DFT (PBEsol) gives a random distribution of Ir on the Mo sublattice of molybdenum (space group Im3̄m) (3.0 defects per 100 lattice sites) a typical nearest-neighbor distance d(Ir–Ir) of 5.27 Å, a typical dNN(Ir→Mo) of 2.72 Å and a typical nearest-neighbor distance d(Mo–Mo) of 2.68 Å.